DFT results

According to GGA-PBEsol, Fe incorporated on the Ni sublattice (Fe$_{\mathrm{Ni}}$) in Co$_5$NiGe$_2$Si$_4$ (Pmm2) (1-in-4 replacement) has a density of electronic states g(E) within roughly 0.4 eV on either side of the Fermi level of 0.621 states/eV per atom, a near-E$_F$ spin polarization of -5.55 %, a total magnetic moment per cell of 5.354 Bohr magnetons and a maximum local spin moment of 0.505 Bohr magnetons.

At the HSE level, ZrWC$_2$ (P3) shows a density of electronic states g(E) within roughly 0.4 eV on either side of the Fermi level of 0.302 states/eV per atom.

According to GGA-PBEsol, Bi incorporated on the Pb sublattice (Bi$_{\mathrm{Pb}}$) (site 3 of 3) in Pb$_5$CdS$_6$ (C2/m) (1-in-15 replacement) has a substitutional energy of 0.81 eV.

At the r²SCAN level, a neutral Sb-on-Bi antisite defect (Sb$_{\mathrm{Bi}}$) in PtBiSb (P2$_1$3) (24-atom supercell) shows an average nearest-neighbor outward relaxation at the defect site of -0.060 Å and a greatest distance moved by any host atom of 0.061 Å.

According to PET-OMAD-S (machine-learned potential), ordered In$_2$Se$_{0.5}$S$_{0.5}$ (C2/m) has an elastic-constant Debye temperature T$_D$ of 192.2 K.

According to vdW-DF-C09, a neutral F vacancy in NaAgF6 (R-3) (32-atom cell) has a total magnetic moment per cell of 1 Bohr magnetons and a maximum local spin moment of 0.452 Bohr magnetons.

At the HSE level, monazite-type lead(II) selenate(001) (3.5 Å slab) shows an electron affinity of 2.93 eV.

At the r²SCAN level, Pt$_4$Cu$_3$Al(100) (C2/m) (9.9 Å slab) shows a density of electronic states g(E) within roughly 0.2 eV on either side of the Fermi level of 0.344 states/eV per atom.

According to AM05, ScAuSn(10$\bar{1}$0) (P6$_3$mc) (15.7 Å slab) has a WF of 4.35 eV.

According to HSE, the (111) surface of MgPt3 (Pm-3m) (4.5 Å film) (remark: doubtful) has a density of electronic states g(E) within roughly 0.2 eV on either side of the Fermi level of 0.621 states/eV per atom.

At the PET-OMAD-S (machine-learned potential) level, Ba$_2$SrWO$_6$(010) (C2/m) (6.0 Å slab) shows a surface energy γ of 0.81 J m⁻².

At the MS-PBEl level, CrFePd$_3$Pt$_3$ (Amm2) shows a magnetization M of 0.96 μB/atom.

According to r2SCAN+D3(BJ), Sb substituting for Se (site 4 of 6) in ZrSn4S4Se6 (P3m1) (1 in 18) (remark: doubtful: the moment doesn't fit the electron count, so bands are partly filled on this k-mesh) has a total magnetic moment per cell of 0.750 Bohr magnetons and a maximum local spin moment of 0.175 Bohr magnetons.

According to HSE, K$_3$Mg$_2$ZnAs$_3$O$_{12}$ (C2) has a calculated density of 2.898 g/cm3, a mean nearest-neighbour distance of 1.873 Å, an a of 17.68 Å, a lattice parameter b of 7.923 Å, a lattice constant c of 5.587 Å and a conventional unit cell angle β of 108.4 °.

According to rMS-RPBEl, W incorporated on the Cr sublattice (W$_{\mathrm{Cr}}$) in CrGa$_4$ (R$\bar{3}$m) (1-in-5 replacement) (remark: doubtful: it includes the strain energy of another functional's geometry) has a substitutional energy of 0.40 eV.

According to r2SCAN+D3(BJ), Nb substituting for Ca in cubic CaSiO3 perovskite (Pm-3m) (1 in 8) has a total magnetic moment per cell of 3 Bohr magnetons and a maximum local spin moment of 2.189 Bohr magnetons.

At the GGA-PBEsol level, CrGe2 (Pnma) shows a bulk modulus of 160 GPa.

According to SevenNet-0 (machine-learned potential), Ca$_2$PdAu (Cmmm) has an elastic stiffness c44 of 21.58 GPa, a Voigt-Reuss-Hill Poisson ratio ν$_{VRH}$ of 0.340, an aggregate compressional wave velocity V$_P$ of 3.319 km/s, a shear sound speed (polycrystalline) of 1.633 km/s and an elastic-constant Debye temperature T$_D$ of 190.9 K.

According to r2SCAN+rVV10, FeSeF (P3m1) has a density of electronic states g(E) within roughly 0.4 eV on either side of the Fermi level of 0.647 states/eV per atom, a near-E$_F$ spin polarization of -48.58 % and a maximum local spin moment of 3.453 Bohr magnetons.

At the HSE level, Bi incorporated on the Sn sublattice (Bi$_{\mathrm{Sn}}$) in Au$_2$AgIn$_2$Sn (P$\bar{4}$m2) (1-in-4 replacement) shows a substitutional energy of 0.20 eV.

At the WC level, Rh$_2$CoSn(100) (I4/mmm) (8.0 Å slab) shows a magnetization M of 0.57 μB/atom.

According to r²SCAN, Ag substituting for Cu in Hf3Cu2Zn3 (P-62m) (1 in 6) has a substitutional energy of 0.85 eV.

According to GGA-PBEsol, MgCd2STe2 (P3m1) has a V/N of 30.5 Å³ per atom.

At the HSE level, chalcopyrite GaAs$_{0.5}$Sb$_{0.5}$(110) (8.4 Å slab) shows a calculated minimum vertical band gap of 1.690 eV. Experimentally, bulk GaAs0.5Sb0.5 (alloy, F-43m) has a band gap of 0.81 eV.

According to GGA-PBEsol, ZrSc$_2$RhCu$_2$Al$_3$ (Amm2) has a V/N of 16.5 Å³ per atom.

According to MACE-MPA-0 (machine-learned potential), Sb3Te4 (Cmmm) has a V/N of 34.3 Å³ per atom.

At the GGA-PBEsol level, TiIr2Ga (I4/mmm) shows a density of electronic states g(E) within roughly 0.4 eV on either side of the Fermi level of 0.282 states/eV per atom, a Hill-averaged shear modulus G$_H$ of 113.6 GPa, an E$_{VRH}$ of 296.7 GPa, an elastic stiffness c11 of 366.8 GPa, an elastic stiffness c12 of 204.7 GPa and an elastic stiffness c13 of 194.3 GPa.

According to HSE, Hf$_3$ZrBi$_2$As$_2$(11$\bar{2}$0) (P3m1) (5.9 Å slab) has a calculated VBM–CBM gap of 0.00 eV.

At the EV93 level, Au incorporated on the Mg sublattice (Au$_{\mathrm{Mg}}$) (13-fold site) in Mg$_6$CoSn$_2$ (P$\bar{6}$2m) (1-in-18 replacement) shows a density of electronic states g(E) within roughly 0.4 eV on either side of the Fermi level of 0.454 states/eV per atom.

At the r²SCAN level, a neutral Mg vacancy defect (Vac$_{\mathrm{Mg}}$) (site 1 of 2) in Mg$_4$ZrNb$_3$N$_8$ (R$\bar{3}$m) (32-atom supercell) (remark: doubtful: the average over energy may be far from the value at the Fermi level itself, and can even change the other way) shows a density of electronic states g(E) within roughly 0.4 eV on either side of the Fermi level of 0.235 states/eV per atom.

According to SCAN, AlB2-type niobium diboride has a density of electronic states g(E) within roughly 0.4 eV on either side of the Fermi level of 0.328 states/eV per atom.

According to mBEEF, Rb$_2$AgCl$_7$ (C2/m) has a calculated VBM–CBM gap of 1.06 eV.